{"compound": "wurtzite GaN", "space_group": "P63mc", "system": "Ge on Ga's site next to In on Ga's site, charge +1, atom: N with 1 Ge at 1.86 Å, 2 Ga at 1.97 to 1.98 Å and 1 In at 2.14 Å, 1.9 Å from the defect", "method": "DFT (r2SCAN)", "Bader charge of N (ground state) [e]": -1.60, "change in the Bader charge of N (from the perfect crystal) [e]": 0.01}
{"compound": "monoclinic zirconium dioxide", "space_group": "No. 14", "system": "titanium substitutional on zirconium complexed with an oxygen self-interstitial, charge +1, spin 1/2, about C1 symmetry, nucleus: O with 1 O at 1.35 Å, 1 Ti at 2.11 Å and 2 Zr at 2.37 to 2.42 Å, 1.35 Å from the atom with the most spin", "method": "hybrid DFT (HSE06)", "net p spin on the atom (in its PAW sphere) [electrons]": 0.202}
{"compound": "orthorhombic Hf0.5Zr0.5O2(100) slab supported on non-crystalline SiO2", "system": "Si atom (bonded to 3 O at 1.60 to 1.68 Å and 1 Si at 2.34 Å; 3.3 Å from the defect's centre; 1.2 Å into the amorphous SiO2 from the interface) at an O vacancy with added Cl (charge -1; 0.1 Å into the amorphous SiO2 from the interface) in a stack", "method": "r²SCAN ΔSCF on HSE06 geometries", "remark": "atoms' shifts narrowly missed their lab check; one small model of the interface; the alloy is an ordered stand-in; includes a wider rearrangement of the stack; atoms move off their sites; the frozen core made Si's shifts 12% too large in test molecules", "core-level Si 2p binding-energy shift (relative to the mean line inside the amorphous SiO2 without the defect) [eV]": -1.19}
{"compound": "perovskite SrTiO3 with 4 Ba for Sr in 8 formula units", "system": "one quasi-random cell, (110) film at 0% biaxial strain, space group Cc, pseudocubic axes a ≤ b, single domain at 0 K and fixed strain", "method": "r²SCAN+rVV10 with PBEsol's Born charges and ε∞", "remark": "this method missed its lab check; for one orientation of the dopants; seems to include a switch that may be irreversible; the cell is polar, so this may be a frozen ferroelectric's response; omits the quantum motion that keeps real SrTiO3 non-polar", "permittivity between fields of ±1 MV/cm (normal to the film)": 332, "polarization induced by 1 MV/cm (normal to the film, in the stiffer sense) [μC/cm²]": 5.74, "energy density stored at 1 MV/cm (normal to the film, in the stiffer sense) [J/cm³]": 2.66}
{"compound": "polar orthorhombic (Pca21) HfO2 with Nd on 6.25% of the cation sites and compensating vacancies on 1.56% of the O sites", "system": "(111) film with ε_xx = ε_yy = -2% in the film plane, one Hf30Nd2O63 SQS supercell, homogeneous reversal via space group Pbcm, O atoms traversing the cation planes", "method": "DFT (LDA)", "remark": "not checked against measurements", "switching barrier [meV per formula unit]": 140.0, "energy of the reversed state relative to the start, with the dopants left in place [meV per formula unit]": 9.3, "spontaneous polarization (half the charge switched along c) [μC/cm²]": 65.6}
{"compound": "a-InGaZnO4", "system": "In atom (bonded to 6 O; 3.56 Å from the defect) at an O vacancy with one H 2.3 Å away (charge +1; as H on metal; the missing O was bonded to 1 In, 1 Ga and 2 Zn; the metals nearest to the vacant site are Ga at 2.0 Å, Zn at 2.2 Å, Zn at 2.4 Å, In at 3.0 Å and Ga at 3.1 Å)", "method": "HSE06 on r²SCAN geometries", "remark": "such values missed their lab check, which had only other elements; a learned potential made the glass", "quadrupole coupling C_Q of ¹¹⁵In [MHz]": -110}
{"compound": "α-cristobalite SiO2(101) with a single-silanol density of 4.9 nm⁻²", "system": "band of the bend of OH bonded to two Hf (the lower in wavenumber of 2 such; one mode per cell) at the reacting site after the step Hf-O-H* + Hf(NMe2)4 → Hf-O-Hf(NMe2)3* + HNMe2 (earlier: HfCl4 binds at O-H and loses Cl as HCl, then H2O replaces the grafted group's Cl with OH, releasing HCl (three times)), 1.6 nm² per periodic cell", "method": "rev-vdW-DF2", "remark": "not checked against measurements; the product may have lower forms", "infrared intensity (per cell, field normal to the surface) [km/mol]": 48}
{"compound": "transition state for conversion of GeH(NH2)3 and NH3 into Ge(NH2)4 and H2 by homogeneous vapor-phase protonolysis", "system": "on the singlet potential energy surface", "method": "ωB97X-D3(BJ)", "magnitude of the imaginary frequency [cm-1]": 1287, "Ge-H distance (additional bond between the two reactants) [Å]": 2.07, "Ge-H Mayer bond order (additional bond between the two reactants)": 0.13, "total Hirshfeld charge on the first reactant's atoms [e]": -0.14}
{"compound": "AlHI* → AlI* + H* on η2-CuAl(001) (Al/Cu-terminated, axis convention b < c < a)", "method": "optB88-vdW//rev-vdW-DF2", "remark": "this method puts whole depositions too far uphill", "reaction energy (each species adsorbed separately) [eV]": 0.08}
{"compound": "near-interface hydrogen interstitial in SiO2/4H-SiC(1-100)", "system": "depth of 1.7 Å in amorphous SiO2 from interface 1, 1 O neighbor(s) in charge state +1, 1 O neighbor(s) in charge state -1", "method": "TASK", "remark": "one site in one model; shallow levels aren't counted; its rebonding leaves an atom further out short of a bond; involves a charge that breaks a bond of the interface's own; the H stays a proton, with its electrons on the stack's own atoms", "stable charge with the Fermi level at the VBM of 4H-SiC [e]": 1, "stable charge with the Fermi level at the CBM of 4H-SiC [e]": -1}
{"compound": "IrSi", "space_group": "Pnma", "system": "Na migration by the vacancy mechanism, on Si's site, paired with a vacancy of Si, axes b < a < c", "method": "PBEsol on r²SCAN geometries", "remark": "not checked against measurements; may not be converged with the cell's size; the host rearranges differently round the pair and the lone vacancy", "solute-vacancy binding energy (positive if they attract) [eV]": 0.96}
{"compound": "a-In2O3", "system": "O atom (bonded to 3 In; 2.53 Å from the defect) at an O vacancy (charge +2; the missing O was bonded to 4 In; nearest metals In at 2.5 Å, In at 2.5 Å, In at 2.5 Å, In at 2.7 Å and In at 3.5 Å)", "method": "HSE06 on r²SCAN geometries", "remark": "such values missed their lab check; a learned potential made the glass", "quadrupole coupling C_Q of ¹⁷O [MHz]": 5.25}
{"compound": "amorphous In-Ga-Zn oxide (In:Ga:Zn = 1:3:6)", "system": "O atom (bonded to 1 In, 1 Ga and 1 Zn; 3.06 Å from the defect) at an O vacancy holding one H (charge +1; as H on metal; the missing O was bonded to 1 Ga and 3 Zn; nearest metals Zn at 1.7 Å, Zn at 2.1 Å, Ga at 2.7 Å, Zn at 2.7 Å and Ga at 3.5 Å)", "method": "HSE06 on r²SCAN geometries", "remark": "such values missed their lab check; a learned potential made the glass", "quadrupole coupling C_Q of ¹⁷O [MHz]": 4.65}
{"compound": "GaSb (gallium antimonide)", "system": "silicon substitutional on antimony complexed with an antimony monovacancy, charge 0, C1 symmetry, atom: the defect's Si, with 4 Ga as neighbours", "method": "DFT (r2SCAN)", "single-atom (Einstein) wavenumber (stiffest axis, with all other atoms held) [cm-1]": 338, "single-atom (Einstein) wavenumber (middle axis, with all other atoms held) [cm-1]": 327, "single-atom (Einstein) wavenumber (softest axis, with all other atoms held) [cm-1]": 284}
{"compound": "rock-salt ZnO co-doped with 16.7 at.% Na and 16.7 at.% Ga (cation basis)", "system": "zero external stress, random alloy modelled by one Zn32Na8Ga8O48 SQS", "method": "r²SCAN+rVV10", "effective coordination number of O": 5.6, "mean bond length of O [Å]": 2.113}
{"compound": "zinc-blende GaP", "space_group": "F-43m", "system": "Hf on Ga's site, charge 0, spin 1/2, about D2 symmetry, nucleus: Ga with 4 P at 2.35 to 2.37 Å, 3.92 Å from the atom with the most spin, mean of 4 alike", "method": "PBEsol on HSE06 geometries", "remark": "the isotropic part lacks core polarization", "isotropic ⁶⁹Ga hyperfine coupling a [MHz]": 244, "axial ⁶⁹Ga hyperfine coupling b (A∥ = a + 2b) [MHz]": 3.76}